Calculated properties

formula & space group & system & theory & relative change in volume ΔV/V$_0$ [%] \\
\hline
Ba$_3$TiO$_5$ & No. 140 & 4 GPa & DFT (PBE) & -5.203 \\
ordered Ta$_{0.75}$Nb$_{0.25}$Ru & No. 139 & 16 GPa & DFT (PBE) & -5.666 \\
HfO$_2$ & No. 137 & 2 GPa & DFT (PBE) & -1.117 \\
Co$_2$NiSi$_6$ & No. 164 & 4 GPa & r2SCAN meta-GGA & -1.975 \\